compound  space group  functional  result
As2 Mn1 O7 Rb1  P-1  HSE06  computed smallest direct band-gap energy Eg,dir 3.29 eV
Br8 Ce1 Fe2  C2/m  HSE06  computed smallest direct band-gap energy Eg,dir 0.54 eV
Ag2 Ba1 Se2 Si1 Te2  C2  HSE06  computed smallest direct band-gap energy Eg,dir 0.81 eV; computed band gap with SOC 0.82 eV; computed direct gap Eg,dir with spin-orbit coupling included 0.82 eV
Ag3(SeO4)F  P-43m  HSE06  computed smallest direct band-gap energy Eg,dir 2.94 eV; computed band gap with SOC 1.97 eV